Simulation summary

4H-SiC, O substituting for C adjacent to a Si vacancy, 4H polytype, charge 0, spin 1, on the hexagonal site of C and the quasi-cubic site of Si, about Cs symmetry, nucleus: Si with 4 C at 1.82 to 1.92 Å, 3.67 Å from the atom with the most spin by PBEsol on HSE06 geometries => spin density integrated over the atom's Voronoi cell 0.006 electrons
Si, substitutional Te atom adjacent to a monovacancy, charge +1, spin 1/2, about Cs symmetry, nucleus: Te with 3 Si at 2.59 to 2.60 Å, part of the defect, 3.74 Å from the atom with the most spin by r2SCAN on HSE06 geometries => spin density integrated over the atom's Voronoi cell 0.010 electrons
monoclinic HfO2 in P21/c, Co on Hf's site, charge +1, spin 1, about C1 symmetry, nucleus: Co with 6 O at 1.83 to 2.06 Å, part of the defect and with the most spin by r2SCAN on HSE06 geometries (remark: a lower, rearranged state exists; the ground state is unsure) => spin density integrated over the atom's Voronoi cell 1.034 electrons
β-Si<sub>3</sub>N<sub>4</sub>, C substituting for Si adjacent to P substituting for Si, charge 0, spin 1/2, about C1 symmetry, nucleus: Si with 4 N at 1.75 to 1.78 Å, 2.99 Å from the atom with the most spin by HSE06 hybrid DFT => spin density integrated over the atom's Voronoi cell 0.024 electrons, s contribution to the site's PAW-sphere spin magnetisation 0.007 electrons, spin-up minus spin-down p occupation in the atom's PAW sphere 0.009 electrons, atomic d spin population ρ<sub>d</sub> (PAW sphere) 0.002 electrons
α-quartz SiO<sub>2</sub>, Cr substituting for Si, charge -2, spin 2, about C2 symmetry, nucleus: Si with 4 O at 1.56 to 1.65 Å, 3.11 Å from the atom with the most spin, mean of 2 alike by HSE06 hybrid DFT => spin density integrated over the atom's Voronoi cell 0.005 electrons, spin-up minus spin-down p occupation in the atom's PAW sphere 0.001 electrons, atomic d spin population ρ<sub>d</sub> (PAW sphere) 0.002 electrons
sinoite (Si<sub>2</sub>N<sub>2</sub>O), P substituting for Si adjacent to a H interstitial defect, charge +1, spin 1/2, about C1 symmetry, nucleus: Si with 1 O at 1.61 Å and 3 N at 1.71 to 1.78 Å, 2.88 Å from the atom with the most spin by HSE06 hybrid DFT (remark: this charge is never the stable one) => spin density integrated over the atom's Voronoi cell -0.001 electrons, spin-up minus spin-down p occupation in the atom's PAW sphere -0.001 electrons